First-principles data

According to rev-vdW-DF2, the band of the symmetric N-H stretch of weakly hydrogen-bonded NH2 bonded to Si (the higher in wavenumber of 2 such; 2 modes per cell) at the reacting site before the step N-H* + Hf(NEtMe)4 → N-Hf(NEtMe)3* + HNEtMe on α-cristobalite SiO2(101) with 4.9 NH2 per nm² (1.6 nm² cell) (remark: not checked against measurements; one of several forms of this termination) has an integrated IR absorption intensity per cell, polarised along the surface normal of 0.4 km/mol.
According to PBEsol, the band of the Sn-H stretch of SnH3 bonded to Si (the higher in wavenumber of 2 such; one mode per cell) at the reacting site after the step SnH4(g) → SnH3* + H* (at the two atoms of one dimer (bare Si and bare Si)) on clean Si(001)-2×1 (2.4 nm² cell) (remark: not checked against measurements; the product may have lower forms; rough, from few k-points) has an integrated IR absorption intensity per cell, summed over both in-plane polarisations of 22 km/mol.